otherwise H-covered Si(001)-2×1, band of the bend of GeH bonded to Ge and two Si (2 modes per cell) at the reacting site before the step Br* + H* → HBr(g) (at the two atoms of one dimer (Ge-Br and Ge-H)), 2.4 nm² cell
functional: rev-vdW-DF2
intensity-weighted ⟨ν̃_harm⟩: 532 cm^-1

α-cristobalite SiO2(101) with 4.9 single silanols per nm², band of the bend of OH bonded to Ga and Si (one mode per cell) at the reacting site after the step O-SiMe3* + GaMe3 → O-GaMe2* + SiMe4 (earlier: SiMe3(NMe2) binds at O-H and loses NMe2 as HNMe2), 1.6 nm² cell
functional: GGA-PBEsol
remark: such values missed their lab check in r2SCAN+rVV10; the product may have lower forms
harmonic frequency: 1072 cm^-1

β-Si₃N₄(0001) surface terminated with 6.0 NH₂ and 6.0 NH per nm², band of the antisymmetric Si-N stretch of N bonded to Hf and three Si (mixed with the skeletal bend at Si bonded to four N; the higher in wavenumber of 2 such; 4 modes per cell) at the reacting site after the step N-Hf(NH2)(NMe2)2* + NH3 → N-Hf(NH2)2(NMe2)* + HNMe2 (earlier: Hf(NMe2)4 binds at N-H and loses NMe2 as HNMe2, then NH3 replaces the grafted group's NMe2 with NH2, releasing HNMe2), cell area 1.5 nm²
functional: rev-vdW-DF2
remark: such values missed their lab check in r2SCAN+rVV10; the product may have lower forms
intensity-weighted ⟨ν̃_harm⟩: 929 cm^-1

theta-Al2O3 (space group C2/m), N on O's site next to Si on Al's site, charge 0, at a 4-fold site of O, Cs symmetry, local vibrational mode: the only one, shared by the defect's N and Si
functional: HSE06 at r²SCAN's lattice
remark: its lab check passed, but had no case like this
harmonic vibrational frequency: 1031 cm^-1

amorphous HfO2 with 6.7 OH per nm², band of the bend of OH bonded to two Hf (the 3rd highest in wavenumber of 6 such; one mode per cell) at the reacting site before the step O-H* + O-HfCl3* → (O)2HfCl2* + HCl (earlier: HfCl4 binds at O-H and loses Cl as HCl), 1.2 nm² cell
functional: r²SCAN+rVV10
remark: such values missed their lab check in r2SCAN+rVV10; one small patch, and a learned potential made the glass
harmonic frequency: 882 cm^-1
vibrational wavenumber in the harmonic approximation with hydrogen exchanged for deuterium: 681 cm^-1

bare Ru(0001), band of the rock of CH3 bonded to N (the highest in wavenumber of 3 such; one mode per cell) at the reacting site before the step NMe2* → NMe* + CH3* (earlier: NMe2 is adsorbed alone), 1.0 nm² cell
functional: r²SCAN+rVV10
remark: such values missed their lab check in r2SCAN+rVV10
harmonic frequency: 1207 cm^-1
vibrational wavenumber in the harmonic approximation with hydrogen exchanged for deuterium: 1057 cm^-1

GaAs, N-on-As substitution complexed with a H interstitial defect, charge 0, C3v symmetry, local vibrational mode: the 2nd highest of 4, a bend or wag of H across its bond to N, 2-fold degenerate
functional: HSE06 at r²SCAN's lattice
vibrational wavenumber in the harmonic approximation using a cell with 64 sites and a single k point: 979 cm^-1

hydroxylated w-ZnO(0001) with a bridging OH density of 5.6 nm⁻², band of the Hf-O stretch of O bonded to Hf and Zn (one mode per cell) at the reacting site after the step O-H* + HfCl4 → O-HfCl3* + HCl, cell area 1.1 nm²
functional: rev-vdW-DF2
remark: such values missed their lab check in r2SCAN+rVV10; the slab has an unscreened polarization field; the product may have lower forms
harmonic frequency: 784 cm^-1

Si0.5Ge0.5(100), with OH on each dimer's Si and H on its Ge, on alternate sides of the row, band of the bend of GeH bonded to Ge and two Si (the higher in wavenumber of 2 such; one mode per cell) at the reacting site after the step O-H* + MoO2Cl2 → O-MoO2Cl* + HCl, 1.2 nm² cell
functional: rev-vdW-DF2
remark: one random arrangement of the alloy; the product may have lower forms
harmonic frequency: 558 cm^-1

monoclinic ZrO2 (space group P21/c), N on O's site next to Ti on Zr's site, charge +2, at a 3-fold site of O, C1 symmetry, local vibrational mode: the only one, mainly a stretch of O-N
functional: RPBE at r²SCAN's lattice
remark: its lab check passed, but had no case like this
harmonic vibrational frequency: 999 cm^-1

zinc-blende InP (space group F-43m), C on P's site next to Si on In's site, charge 0, C3v symmetry, local vibrational mode: the 3rd highest of 6 found about its light atoms, 2-fold degenerate
functional: PBEsol at r²SCAN's lattice
remark: further local modes may be missing
vibrational wavenumber in the harmonic approximation using a cell with 64 sites and a single k point: 355 cm^-1

clean Ir(111) surface, band of the Ir-Si stretch of Si bonded to three C and Ir (mixed with the skeletal bend at Si bonded to three C and Ir; one mode per cell) at the reacting site after the step SiHMe3 → SiMe3* + H*, cell area 1.0 nm²
functional: GGA-PBEsol
remark: such values missed their lab check in r2SCAN+rVV10; the product may have lower forms
harmonic frequency: 300 cm^-1